First-principles data

r²SCAN gives an O atom (bonded to 3 Ga; 3.74 Å from the defect) at an O vacancy holding two H (charge 0; as two H on metals; the missing O was bonded to 1 In, 1 Ga and 2 Zn; nearest metals Ga at 1.9 Å, Zn at 2.2 Å, In at 2.4 Å, Zn at 2.5 Å and Ga at 3.5 Å) in a-InGaZnO4 cooled at a rate of 3 × 10¹² K/s (remark: such values missed their lab check; a learned potential made the glass) an oxygen-17 quadrupolar coupling C_Q of 4.07 MHz and a quadrupolar asymmetry of 0.56.